Simulation summary

Crystal; Case; Method; Remark; ΔG at 25 °C [kJ mol⁻¹]; Electronic reaction energy [kJ mol⁻¹]
reaction Si(OH)(CH₃)₂(OSiH₃) + HF → SiF(OH)(CH₃)₂ + SiH₃(OH) in aqueous solution; 1 molar in pure water, molecules treated as undissociated, explicit solvent omitted; ωB97M-V/SMD//B3LYP-D4; "checked against only a few measurements; the continuum hydrates HF too weakly"; -35.9; -30.5